DFT results

Task: estimate the GGA-PBEsol result for MoO12Y6 in #148.
Answer: elastic constant C33 265.0 GPa, elastic constant C44 75.34 GPa, Poisson's ratio (Hill average) 0.304, longitudinal speed of sound in a polycrystal 6.730 km/s, transverse speed of sound in a polycrystal 3.569 km/s and elastic Debye temperature 502.1 K